Computed values

| Compound | Space group | Case | Theory | Remark | Result |
|---|---|---|---|---|---|
| VNbO5 | Pnma | - | r²SCAN | - | V/N 16.5 Å³/atom |
| H3OHgF3(0001) | R-3 | - | r2SCAN+rVV10 | - | semilocal IP 8.26 eV; semilocal electron affinity χ = E_vac − E_C 5.41 eV |
| Bi8Rh5 | C2/m | - | r2SCAN+rVV10 | - | rigidity modulus 25 GPa; modulus of elasticity in tension 68 GPa |
| V4MgCa7O12 | P3m1 | - | HSE | - | ρ 4.06 g/cc; decomposition energy (negative if stable) 41 meV atom⁻¹ |
| Sn4TiGe3O12 | P-1 | - | r²SCAN | - | bulk modulus 35 GPa |
| NbLu3O7 | C222_1 | - | r²SCAN | - | net magnetic moment μ 0.00 μB/atom |
| AlRhTe4 | P2/m | - | r2SCAN+D4 | - | ΔH_f -0.39 eV per atom |
| TiSiP2TeO12 | P-1 | - | r2SCAN+U+rVV10 | - | bulk modulus 62 GPa |
| Pd4Ni4W3(001) | C2/m | no spin | r²SCAN | - | work function 4.40 eV |
| Sn3Y5(0001) | P6_3/mcm | - | r²SCAN | on (0001), next to Y | adsorption energy ΔE_ads of CH4 dissociated into neighboring fragments, calculated with r2SCAN -1.51 eV |
| Ni11La19O40 | P1 | - | r2SCAN+U | - | ΔH_f -2.92 eV per atom |
| ZnHg3Se4 | I-42m | - | HSEsol | - | net magnetic moment μ 0.00 μB/atom |
| TcPbO3 | C2/c | - | HSE | - | computed minimum vertical gap between the valence and conduction bands 2.47 eV |
| Al2VGe(110) | I4/mmm | - | r²SCAN | - | surface energy γ 1.32 J m-2 |
| Pb4GeS5 | P1 | no spin | r²SCAN | - | ΔH_f -0.56 eV per atom |
| BiLa3N | P6_3/mmc | - | a learned potential, on slabs that it relaxed and DFT didn't | - | average surface energy of the equilibrium crystal shape from slabs relaxed with a machine-learned potential rather than DFT 0.89 J m-2; Wulff area fraction of the main facet family from slabs relaxed with a machine-learning potential but not with DFT 47 %; equilibrium morphology flatness from MLFF-optimised slabs without DFT re-optimisation 1; equilibrium morphology elongation (slabs optimised with an ML potential, not with DFT) 1.38; sphericity of the equilibrium crystal shape from slabs relaxed with a machine-learning potential rather than DFT 0.95 |